DFT results

## RuC2 [Pmmn], (100) surface, 3.8 Å film
DFT-r2SCAN results
electronic density of states near the Fermi level (within about 0.2 eV): 0.778 states/eV per atom

## Fe$_3$Pt, (111)-oriented slab, about 8 Å thick
DFT-PBEsol results
electronic density of states near the Fermi level (within about 0.2 eV): 1.216 states/eV per atom
spin polarization P close to the Fermi level: -59.18 %
largest single-site spin moment (m$_{max}$): 2.796 μB

## PdSeS(010) surface [Pca2$_1$], 11.4 Å film
PET-MAD-S 1.6 (machine-learned potential) results
surface energy γ: 0.68 J/m²

## AuSrSi$_3$ [I4mm], neutral antisite silicon on the gold sublattice, 25-atom cell
DFT-r2SCAN results
mean outward NN displacement Δr around the defect: 0.003 Å
maximum host-atom displacement: 0.058 Å

## SnGe$_2$Si$_{21}$ [Cmm2]
PET-MAD-S 1.6 (machine-learned potential) results
longitudinal wave speed c$_L$ in a polycrystal: 7.054 km s⁻¹
S-wave velocity of the polycrystalline material: 3.958 km s⁻¹
θ$_D$ from the mean sound velocity: 467.5 K

## Si$_3$C$_2$ [R3m]
DFT (LDA) results
electronic density of states near the Fermi level (within about 0.4 eV): 0.142 states/eV per atom

## CrTiSe$_2$(10-10) surface [P-3m1], 9.5 Å film
DFT-PBE results
electronic density of states near the Fermi level (within about 0.2 eV): 0.577 states/eV per atom
spin polarization P close to the Fermi level: 20.63 %
largest single-site spin moment (m$_{max}$): 3.434 μB

## MgO [P42/mnm], (100) surface, 5.6 Å film
MACE-MPA-0 (machine-learned potential) results
surface energy γ: 0.82 J/m²
experiment: MgO (Fm-3m): surface energy 1.2 J/m² ((100) face, fracture energy, fracture experiments)

## ordered Hf$_{0.5}$Ti$_{0.5}$O$_2$ [I-4m2]
DFT-HSE06 results
computed band-gap energy: 3.82 eV
experiment: Hf0.5Ti0.5O2 (orthorhombic, Pbcn): optical gap 3.42 eV (film, annealed, indirect allowed transition, XPS Hf:Ti 0.38:0.62, optical absorption)

## boron nitride [Fmm2], oxygen dopant on a nitrogen site, 1 in 12
rev-vdW-DF2 results
length of lattice vector a: 2.504 Å
b: 6.220 Å
cell length c: 4.363 Å
mean distance between the dopant and its 3 nearest neighbours: 1.493 Å
change in cell volume per atom: -5.016 %

## ordered Nb$_{0.8}$Ta$_{0.2}$C [Amm2]
PET-MAD-S 1.6 (machine-learned potential) results
formation energy: -0.34 eV atom⁻¹

## CdCaO$_2$ [P4/mmm], neutral antisite cadmium on the calcium sublattice, 32-atom cell, from the pure elements
DFT (LDA) results
remark: doubtful: it includes the strain energy of another functional's geometry
formation energy: 4.30 eV